When PbFCl-type GdOCl (+3% axial strain in the [001] direction) is calculated with GGA-PBEsol, the mean transverse normal strain is -0.787 %. We ran r²SCAN on Cr₄Ge₂CN (#164) (collinear AFM, moments changing sign from one (11-20) plane to the next) and found that its average volume per atom is 11.7 Å³/atom.